Simulation summary

Calculations on Si lattice sites left vacant at random in tetragonal molybdenum disilicide (space group #139) (Si-site fraction 9%, overall site fraction 5.8/100) with GGA-PBEsol yield a typical nearest-neighbor distance d(Mo–Mo) of 3.12 Å, a typical distance d(Mo–Si) to the closest Si atom of 2.55 Å and a typical nearest-neighbor distance d(Si–Si) of 2.57 Å.

With GGA-PBEsol, we obtain for a random distribution of Mo on the Ta sublattice of trigonal ditantalum nitride (space group #164) (Ta-site fraction 5%, overall site fraction 3.0/100) a typical nearest-neighbor distance d(Mo–Mo) of 3.48 Å, a typical distance d(Mo–N) to the closest N atom of 2.16 Å, a typical distance d(Mo–Ta) to the closest Ta atom of 2.94 Å, a typical nearest-neighbor distance d(N–N) of 3.04 Å, a typical distance d(N–Ta) to the closest Ta atom of 2.15 Å and a typical nearest-neighbor distance d(Ta–Ta) of 2.94 Å.

With GGA-PBEsol, we obtain for chemical (antisite) disorder in monoclinic Al₈Mo₃ (space group #12) (LRO parameter 0.01, ordered = 1, random = 0) (remark: a cell changed shape, which a film might not allow) a typical nearest-neighbor distance d(Mo–Mo) of 2.67 Å, a typical distance d(Mo–Al) to the closest Al atom of 2.68 Å and a typical nearest-neighbor distance d(Al–Al) of 2.70 Å.